Crystal & Symmetry & Case & Theory & Remark & Result \\
\hline
B(NH2)2–NHB(NH2)2 cluster model of boron nitride with its B–N bond cleaved by HF2⁻ in aqueous solution & - & plus 3 explicit H2O, etchant conc. 1 M, proceeding associatively & PBE0-D3(BJ)/SMD//B3LYP-D4 & this method missed its lab check & Gibbs energy of the reactant complex relative to the separated reactants (25 °C) 29.7 kJ/mol; Gibbs energy of the first transition state relative to the separated reactants (B-F forms, 25 °C) 64.3 kJ/mol; Gibbs energy of the first intermediate relative to the separated reactants (adduct, 25 °C) 2.8 kJ/mol; Gibbs energy of the second intermediate relative to the separated reactants (adduct, 25 °C) 51.1 kJ/mol; Gibbs energy of the third intermediate relative to the separated reactants (adduct, 25 °C) 31.3 kJ/mol; Gibbs energy of the fourth transition state relative to the separated reactants (B-N breaks, 25 °C) 48.6 kJ/mol \\
wurtzite GaN & P63mc & Pd on Ga's site, charge +1, spin 1, about C3v symmetry, nucleus: Ga with 4 N at 1.93 to 2.00 Å, 3.23 Å from the atom with the most spin, mean of 3 alike & HSE06 hybrid DFT & the isotropic part lacks core polarization & principal ⁶⁹Ga hyperfine value (smallest in size) 5.82 MHz; principal ⁶⁹Ga hyperfine value (middle in size) 6.30 MHz; principal ⁶⁹Ga hyperfine value (largest in size) 9.57 MHz \\
Al3Zr & I4/mmm & free-standing 2.8 nm thick (001) film, D023 structure, 19 atomic layers, both faces Al-terminated and cut 2.14 Å above the next Al/Zr layer, 300 K, current along [010] & r2SCAN meta-GGA & not checked against measurements & ballistic conductance per width (Fermi level shifted by -0.2 eV) 14.4 G₀/nm; ballistic conductance per width (Fermi level shifted by -0.1 eV) 15.4 G₀/nm; ballistic conductance per width (Fermi level shifted by +0.1 eV) 16.9 G₀/nm; ballistic conductance per width (Fermi level shifted by +0.2 eV) 17.5 G₀/nm \\
amorphous InZnO_x (In/Zn = 1/3) & - & O atom (neighbours Zn at 1.97 Å (which has 4 O), Zn at 2.00 Å (4 O), Zn at 2.03 Å (4 O), Zn at 2.15 Å (4 O); 2.53 Å from the defect) at an O vacancy (charge +2; the missing O was bonded to 4 Zn; nearest metals Zn at 2.2 Å, Zn at 2.4 Å, Zn at 2.5 Å, Zn at 2.8 Å and Zn at 3.5 Å) & r2SCAN with a full core hole & such values missed their lab check; a learned potential made the glass & shift of the onset of the O K-edge absorption (relative to the same atom without the defect) 0.08 eV; shift of the centroid of the O K-edge absorption (relative to the same atom without the defect) -0.03 eV \\
freestanding ZrO2 membrane with (101) faces and 6 cation layers, derived from the tetragonal P42/nmc polymorph & - & 1 substitutional Si on Zr sites per 91 Å² cell, cation layer 2, no adsorbates, 1×2 in-plane supercell, hkl relative to a 3.6 Å × 3.6 Å × 5.2 Å cell & PBEsol on r2SCAN+rVV10 geometries & not checked against measurements & solution energy (taking up α-cristobalite and giving off monoclinic ZrO2) 0.557 eV per Si; change on doping in the vacuum-level step (face near the dopants minus far face) 0.07 eV \\
gaseous Ti(OMe)3(OSiMe3) & - & name: trimethoxo(trimethylsiloxo)titanium & binary-encounter-Bethe (BEB) theory on G0W0 levels//ωB97X-D3(BJ) & not checked against measurements & peak total electron-impact ionization cross section 33.1 Å²; electron energy at the peak of the ionization cross section 78 eV \\
a-InGaZnO4 (cooling rate 3 K/ps) & - & H atom (neighbours In at 1.79 Å (which has 3 O), Ga at 1.95 Å (4 O); nearest O at 2.27 and 2.58 Å) at an O vacancy with one H 2.9 Å away (charge -1; as H on metal; the missing O was bonded to 3 In; the metals nearest to the vacant site are In at 1.9 Å, In at 1.9 Å, In at 2.0 Å, Zn at 2.9 Å and Ga at 3.5 Å) & LAK on r2SCAN geometries & such values missed their lab check, which had only other elements; a learned potential made the glass; metals trap two of the electrons, and in HSE06 such forms are almost never as stable as charge +1; includes a lasting rearrangement of the glass & quadrupole coupling C_Q of ²H 0.054 MHz; field-gradient asymmetry η 0.31 \\
O3 adsorbate on Rh(211) predosed with 1.7 hfac per square nanometre & - & 1.78 nm² cell, hfac: hexafluoroacetylacetonate & rev-vdW-DF2 & it may split as it lands; the layer has a lower arrangement that the search missed; the search may have missed a lower arrangement of the layer & shortest bond from adsorbate O to surface Rh 1.93 Å; longest O-O bond length within the adsorbate 1.40 Å \\
zinc-blende ZnS & - & point defect Pd_i & DD-RSH-CAM & a lower state may be missing; this method missed its lab check on levels & zero phonon line (electron capture at charge +1) 2.59 eV; relaxation energy (electron capture at charge +1) 0.86 eV; emission peak if radiative (electron capture at charge +1) 1.73 eV; emission width at 300 K (electron capture at charge +1) 0.51 eV \\
a-InGaZnO (In:Ga:Zn = 3:1:1) & - & O atom (bonded to 2 In and 1 Ga; 2.40 Å from the defect) at an O vacancy with one H 2.9 Å away (charge -1; as H on metal; the missing O was bonded to 2 In, 1 Ga and 1 Zn; the metals nearest to the vacant site are Ga at 1.4 Å, In at 2.0 Å, In at 2.2 Å, Zn at 2.4 Å and Ga at 3.2 Å) & LAK on r2SCAN geometries & such values missed their lab check; a learned potential made the glass; the structure isn't a minimum in HSE06; it may ionize in a larger cell; metals trap two of the electrons, and in HSE06 such forms are almost never as stable as charge +1 & quadrupole coupling C_Q of ¹⁷O 5.22 MHz \\
clean (100) facet of the cubic polymorph of TaN (distorted structure) & - & Ga atom (bonded to 3 C, and to N of the surface) of intact adsorbed GaMe3, 0.65 nm⁻² coverage & r2SCAN ΔSCF on r2SCAN+rVV10 geometries & its lab check passed, but had no case like this; the thin slab distorts; the surface is metastable, as it has a lower form; the slab is probably too thin, so it may be 0.4 eV off; its calibration, in a metal, may not carry over & core-level Ga 2p3/2 binding energy (from the Fermi level, calibrated to one measured line) 1117.71 eV \\
Si(OSiH3)F2–OSiH3 + H2O (aqueous Si–O cleavage assisted by H3PO4, SiO2 cluster model) & - & plus 3 explicit H2O, etchant conc. 1 M, proceeding associatively & ωB97M-V/SMD//B3LYP-D4 & this method missed its lab check & electronic energy of the third intermediate relative to the separated reactants (adduct) -20.3 kJ/mol \\
a-InGaZnO (In:Ga:Zn = 1:4:1) & - & O atom (bonded to 2 Ga and 1 Zn; 2.86 Å from the defect) at interstitial H (charge -1; as H on metal; nearest metals Ga at 1.6 Å, Zn at 1.8 Å, Ga at 2.8 Å, Ga at 2.9 Å and In at 3.1 Å) & r2SCAN meta-GGA & such values missed their lab check; a learned potential made the glass; usually not the lowest form at this charge; includes a lasting rearrangement of the glass & quadrupole coupling C_Q of ¹⁷O 4.32 MHz; field-gradient asymmetry η 0.43 \\
uncovered Nb(110) surface & - & reaction WCl5 → WCl4* + Cl* (dissociative adsorption), periodic surface cell, 1.23 nm² & transition-state theory on RPBE//r2SCAN+rVV10 & r2SCAN+rVV10 missed its lab check on barriers & log10 of the rate constant of crossing the barrier in s⁻¹ (from the adsorbed state, 100 °C) 11.8; log10 of the rate constant of crossing the barrier in s⁻¹ (from the adsorbed state, 200 °C) 12.0; log10 of the rate constant of crossing the barrier in s⁻¹ (from the adsorbed state, 300 °C) 12.1; log10 of the rate constant of crossing the barrier in s⁻¹ (from the adsorbed state, 400 °C) 12.2 \\
4H-silicon carbide & - & Cl_C–V_Si pair, hk configuration, C(h) and Si(k) sites, total magnetic moment 1 μ_B for q = 0 and 0 μ_B for q = -1 & HSE06 hybrid DFT & - & mass-weighted displacement ΔQ between the charge states (0/-1) 0.80 amu^½ Å; largest displacement of an atom between the charge states (0/-1) 0.07 Å \\
hexagonal La2O3 & P-3m1 & Cu on La's site & r2SCAN with HSE06 band edges & less sure for a partly filled d or f shell; r2SCAN misplaces the host's 4f levels; the host's gap may be too narrow; this method missed its lab check & transition level above valence band (-1/-2) 2.46 eV; transition level below conduction band (-1/-2) 2.83 eV \\